Crystal	Symmetry	Functional	Remark	Result
Ag2CdTiTe4	No. 121	TM	-	directional harmonic mean hole mass ⟨1/m_h*⟩⁻¹ 0.716 m0
Cs3PS4	No. 217	r2SCAN	-	directional harmonic mean hole mass ⟨1/m_h*⟩⁻¹ 2.255 m0
KRhSe2	No. 166	rev-vdW-DF2	-	directional harmonic mean hole mass ⟨1/m_h*⟩⁻¹ 1.199 m0
CsKFeGeTe4	I222	r2SCAN+rVV10	doubtful	directional harmonic mean hole mass ⟨1/m_h*⟩⁻¹ 1.175 m0
KGaGeBrCl5	P1	PBEsol	doubtful	directional harmonic mean hole mass ⟨1/m_h*⟩⁻¹ 3.471 m0
Ba3SiO	No. 74	HLE16	-	directional harmonic mean hole mass ⟨1/m_h*⟩⁻¹ 0.360 m0
ordered AlP0.75As0.25	No. 160	OFR2	-	directional harmonic mean hole mass ⟨1/m_h*⟩⁻¹ 0.361 m0
Lu2InBiO6	No. 146	r2SCAN+rVV10	-	directional harmonic mean hole mass ⟨1/m_h*⟩⁻¹ 2.906 m0
ZnBiS2Cl	No. 12	r2SCAN	doubtful	directional harmonic mean hole mass ⟨1/m_h*⟩⁻¹ 0.661 m0
CuScTe2	No. 160	TPSS	-	directional harmonic mean hole mass ⟨1/m_h*⟩⁻¹ 0.574 m0
ZnCN2	No. 166	TASK	doubtful	directional harmonic mean hole mass ⟨1/m_h*⟩⁻¹ 0.865 m0
Na2Ga2TeSe3	No. 5	r2SCAN	-	directional harmonic mean hole mass ⟨1/m_h*⟩⁻¹ 0.508 m0
NaFeO6I	No. 149	SCAN	-	directional harmonic mean hole mass ⟨1/m_h*⟩⁻¹ 2.626 m0; highest spin magnetic moment among all atomic sites 1.683 Bohr magnetons
ordered Ga0.2Al0.8N	No. 44	r2SCAN	-	directional harmonic mean hole mass ⟨1/m_h*⟩⁻¹ 0.893 m0
CsRbSn2Br6	R32	LDA	-	directional harmonic mean hole mass ⟨1/m_h*⟩⁻¹ 0.089 m0; highest phonon frequency at q = 0 for the cell used in the calculation 163.2 cm-1
Al2S2Se	No. 71	PBEsol	-	directional harmonic mean hole mass ⟨1/m_h*⟩⁻¹ 0.438 m0; shear modulus (VRH average) 47.64 GPa; Young's modulus (Voigt–Reuss–Hill average) 116.3 GPa; Hill-averaged Poisson ratio 0.220; longitudinal acoustic velocity (polycrystalline average) 6.217 km/s
Al4NP3	Amm2	HLE17	-	directional harmonic mean hole mass ⟨1/m_h*⟩⁻¹ 0.407 m0
MgGeN2	No. 160	r2SCAN	doubtful	directional harmonic mean hole mass ⟨1/m_h*⟩⁻¹ 0.572 m0
Co4Sb3AsS4	No. 1	MS1	doubtful	directional harmonic mean hole mass ⟨1/m_h*⟩⁻¹ 0.432 m0
CsLiSeO4	No. 216	v2-sregTM	doubtful	directional harmonic mean hole mass ⟨1/m_h*⟩⁻¹ 2.807 m0
Na2TlNbO4	I-42m	LDA	-	directional harmonic mean hole mass ⟨1/m_h*⟩⁻¹ 1.892 m0; elastic constant C11 109.3 GPa; elastic constant C12 37.05 GPa; elastic constant C13 39.32 GPa; elastic constant C33 55.44 GPa
ordered ZnSe0.125Te0.875	No. 111	PBEsol	-	directional harmonic mean hole mass ⟨1/m_h*⟩⁻¹ 0.185 m0; shear modulus (VRH average) 24.60 GPa; Young's modulus (Voigt–Reuss–Hill average) 63.73 GPa; elastic constant C11 73.22 GPa; elastic constant C12 41.25 GPa
PbCaS2	R-3m	r2SCAN	-	directional harmonic mean hole mass ⟨1/m_h*⟩⁻¹ 0.345 m0
CsRbKSb	F-43m	TASK	doubtful	directional harmonic mean hole mass ⟨1/m_h*⟩⁻¹ 1.175 m0